Simulation summary

MgF<sub>2</sub>(110) on TcP<sub>3</sub>(100) / r2SCAN+rVV10 / interfacial work of separation: 0.219 J/m2 / shortest film–substrate distance: 2.44 Å / interface dipole (ID): -0.0746 eV
hexagonal CdS(10-10) on HfSiO<sub>4</sub>(100) / r2SCAN+rVV10 / interfacial work of separation: 0.383 J/m2 / shortest film–substrate distance: 2.42 Å / interface dipole (ID): 0.643 eV
Al(111) on Tl<sub>2</sub>O(0001) / r2SCAN+rVV10 (remark: this method failed a lab check: work of separation) / interfacial work of separation: 0.510 J/m2
LiPd(10-11) on hexagonal GaN(10-10) / r2SCAN+rVV10 (remark: this method failed a lab check: work of separation) / interfacial work of separation: 1.90 J/m2
SrSe(100) on As<sub>2</sub>Se<sub>3</sub>(010) / r2SCAN+rVV10 / interfacial work of separation: 0.337 J/m2 / shortest film–substrate distance: 3.19 Å / interface dipole (ID): -0.339 eV
Fm-3m KBr(100) on I4/mmm Ca4Sb2O(001) / r2SCAN+rVV10 / interfacial work of separation: 0.638 J/m2 / shortest film–substrate distance: 3.04 Å / interface dipole (ID): -1.16 eV
Ca<sub>4</sub>As<sub>2</sub>O(001) on MgCN<sub>2</sub>(01-12) / r2SCAN+rVV10 / interfacial work of separation: 0.507 J/m2 / shortest film–substrate distance: 2.53 Å / interface dipole (ID): 0.223 eV
PbS(111) on Zn<sub>2</sub>SiO<sub>4</sub>(12-3-1), lattice match 2 / r2SCAN+rVV10 / interfacial work of separation: 0.966 J/m2 / shortest film–substrate distance: 2.23 Å / interface dipole (ID): -1.11 eV
Fd-3m YPt2(100) on P63/mmc Co(10-10) / r2SCAN+rVV10 / interfacial work of separation: 3.32 J/m2 / shortest film–substrate distance: 2.41 Å / work function difference (YPt<sub>2</sub> minus Co): -0.376 eV
MgBr<sub>2</sub>(0001) on Cs<sub>2</sub>TeCl<sub>6</sub>(111) / r2SCAN+rVV10 / interfacial work of separation: 0.216 J/m2 / shortest film–substrate distance: 3.82 Å / interface dipole (ID): 0.0706 eV
Pnma NaMgF3(101) on R-3m RbLaO2(10-14) / r2SCAN+rVV10 / interfacial work of separation: 1.59 J/m2 / shortest film–substrate distance: 2.05 Å / interface dipole (ID): 1.79 eV
Al(100) on ErMg(100) / r2SCAN+rVV10 / interfacial work of separation: 2.42 J/m2 / shortest film–substrate distance: 2.90 Å / work function difference (Al minus ErMg): 1.21 eV
P3221 SiO2(10-10) on F-43m BN(110) / r2SCAN+rVV10 / interfacial work of separation: 2.05 J/m2 / shortest film–substrate distance: 1.40 Å / interface dipole (ID): 0.0617 eV
HfN(100) on Nb(110) / r2SCAN+rVV10 / interfacial work of separation: 2.88 J/m2 / shortest film–substrate distance: 2.21 Å / work function difference (HfN minus Nb): -2.48 eV
Pt(111) on cubic HfO<sub>2</sub>(111) / r2SCAN+rVV10 (remark: this method failed a lab check: work of separation) / interfacial work of separation: 1.25 J/m2
NaBr(110) on Na<sub>2</sub>Te(110) / r2SCAN+rVV10 / interfacial work of separation: 0.304 J/m2 / shortest film–substrate distance: 2.95 Å / interface dipole (ID): 0.110 eV
Fm-3m Li2Te(110) on F-43m ScAuSn(110) / r2SCAN+rVV10 / interfacial work of separation: 1.17 J/m2 / shortest film–substrate distance: 2.80 Å / interface dipole (ID): -1.15 eV
Fm-3m LiBr(100) on Cmc21 HfGeTe4(010), fit 2 / r2SCAN+rVV10 / interfacial work of separation: 0.160 J/m2 / shortest film–substrate distance: 3.06 Å / interface dipole (ID): 0.237 eV
Ce(111) deposited on LiYF<sub>4</sub>(112) / r2SCAN+rVV10 (remark: this method failed a lab check: a work of adhesion's change between two substrates) / interfacial work of separation: 0.730 J/m2 / work of adhesion (lesser of the work of separation and twice the metal surface energy): 0.729 J/m2 / contact angle: 119 degrees
CdCl<sub>2</sub>(0001) on MgPSe<sub>3</sub>(0001) / r2SCAN+rVV10 / interfacial work of separation: 0.232 J/m2 / shortest film–substrate distance: 3.79 Å / interface dipole (ID): -0.0315 eV
HfSiO<sub>4</sub>(100) on Zn<sub>2</sub>SnO<sub>4</sub>(001) [spinel (100)] / r2SCAN+rVV10 / interfacial work of separation: 1.47 J/m2 / shortest film–substrate distance: 2.04 Å / interface dipole (ID): 0.766 eV
P-31m CaSb2O6(10-11) on I4/mmm Bi2O2Se(112) / r2SCAN+rVV10 / interfacial work of separation: 0.885 J/m2 / shortest film–substrate distance: 2.00 Å / interface dipole (ID): 0.769 eV
Pnma CaTiO3(001) on F-43m ZnSe(110) / r2SCAN+rVV10 / interfacial work of separation: 1.08 J/m2 / shortest film–substrate distance: 2.01 Å / interface dipole (ID): -1.71 eV
Ti(10-10) on SrCu<sub>2</sub>O<sub>2</sub>(100) / r2SCAN+rVV10 (remark: this method failed a lab check: work of separation) / interfacial work of separation: 3.28 J/m2